Zr2Cu2GeSiSb2 (P-4m2)
functional: PET-MAD-S 1.6 (machine-learned potential)
remark: without LO-TO splitting
highest Γ-point phonon frequency: 289 cm⁻¹

BaLaTi2O5 (P4/mmm)
functional: PBEsol
remark: without LO-TO splitting
highest Γ-point phonon frequency: 494 cm⁻¹

PtNi5 (P-6m2), +1.5% biaxial strain in the (0001) plane
functional: r2SCAN
remark: doubtful: the cells may be in different spin or electronic states, so their differences needn't come from the stated change; without LO-TO splitting
highest Γ-point phonon frequency: 273 cm⁻¹

L12 AuTi3
functional: MACE-MPA-0 (machine-learned potential)
remark: without LO-TO splitting
highest Γ-point phonon frequency: 161 cm⁻¹

AgIr7 (P4/mmm)
functional: PBEsol
remark: without LO-TO splitting
highest Γ-point phonon frequency: 209 cm⁻¹

B19 TiPd (Pmma), +2.4% biaxial strain in the (100) plane, other dimensions held
functional: PBEsol
remark: without LO-TO splitting
highest Γ-point phonon frequency: 224 cm⁻¹

Y2CuZnAs2O2 (P-4m2)
functional: r2SCAN
remark: without LO-TO splitting
highest Γ-point phonon frequency: 533 cm⁻¹

NiAs-type MgSe, -1.5% biaxial strain in the (0001) plane
functional: r2SCAN
remark: without LO-TO splitting
highest Γ-point phonon frequency: 379 cm⁻¹

TiMnGa (I4mm), on the lattice of VMnGa
functional: r2SCAN
remark: without LO-TO splitting
highest Γ-point phonon frequency: 358 cm⁻¹

CdHgSeTe (R3m), +3% biaxial strain in the (0001) plane, other dimensions held
functional: SevenNet-l3i5+D3(BJ) (machine-learned potential)
remark: without LO-TO splitting
highest Γ-point phonon frequency: 156 cm⁻¹

PdCu4Bi (F-43m), on the lattice of PdCu4Sb
functional: r2SCAN
remark: without LO-TO splitting
highest Γ-point phonon frequency: 325 cm⁻¹

Zr3Rh2PdAl3 (P-62m)
functional: PBEsol
remark: without LO-TO splitting
highest Γ-point phonon frequency: 331 cm⁻¹

Cu4Al3GaGe4 (I4mm)
functional: r2SCAN
remark: without LO-TO splitting
highest Γ-point phonon frequency: 320 cm⁻¹

LiAlSiSe4 (I-4)
functional: r2SCAN
remark: without LO-TO splitting
highest Γ-point phonon frequency: 418 cm⁻¹

AgTeF6 (Fm-3m)
functional: PET-MAD-S 1.6 (machine-learned potential)
remark: without LO-TO splitting
highest Γ-point phonon frequency: 453 cm⁻¹

PtSeTe (C2/m), +0.75% shear strain between [010] and [001]
functional: rVV10
remark: without LO-TO splitting
highest Γ-point phonon frequency: 193 cm⁻¹